formula & symmetry & case & theory & remark & result \\
\hline
tetragonal V-Mn-Ru compound VMnRu2 & P4/mmm, no. 123 & - & hybrid DFT (HSE06) & - & theoretical bandgap energy 0.00 eV \\
orthorhombic AsCaMgPSr & Cmc21, no. 36 & - & PET-OMAD-S (machine-learned potential) & - & volume 24.9 Å³ per atom \\
monoclinic manganese mercury chloride (MnHgCl2) & C2/m, no. 12 & +2.4% biaxial strain in the (010) plane & SevenNet-0 (machine-learned potential) & doubtful: it relaxed to a cell whose proportions differ from the given one's by over 8% & maximum phonon frequency at Γ (simulation cell) 234.5 cm⁻¹; strain energy 1.915 meV/atom; mean in-plane normal stress in the tension-positive convention 0.369 GPa \\
Li2InGaS3Se & P1 & - & DFT (r2SCAN) & - & static εr 7.7 \\
orthorhombic W-Cu-Al compound WCu4Al & Cmmm, no. 65 & - & MACE-MPA-0 (machine-learned potential) & - & formation enthalpy 0.11 eV per atom \\
rhombohedral BrRbS3 & R3m, no. 160 & - & DFT (LDA) & - & theoretical bandgap energy 1.21 eV \\
tetragonal aluminum gallium telluride (AlGaTe2) & P4/mmm, no. 123 & - & MS2 & doubtful & mixing energy relative to GaTe and AlTe in the Fm-3m structure -9.721 meV/atom \\
monoclinic Bi2SSb2SeTe4 & P2/m, no. 10 & - & DFT (LDA) & - & formation enthalpy -0.23 eV per atom \\
LuMgNO & P4/mmm & - & hybrid DFT (HSE06) & - & theoretical minimum direct band gap 2.113 eV; hole effective mass mh* harmonically averaged over directions 0.318 m0 \\
monoclinic strontium chromium niobium oxide (Sr2CrNbO6) & C2/m, no. 12 & +3% uniaxial strain along [010], other dimensions held & hybrid DFT (HSE06) & not the ground state; without LO-TO splitting & highest phonon wavenumber at q = 0 (without LO–TO splitting) 829 cm⁻¹ \\
hexagonal barium silicide (Ba3Si5) & P-62m, no. 189 & - & r2SCAN+D3(BJ) & - & volume 28.3 Å³ per atom \\
CdZnGaAl2 & I4mm & - & DFT (PBEsol) & - & theoretical bandgap energy 0.00 eV \\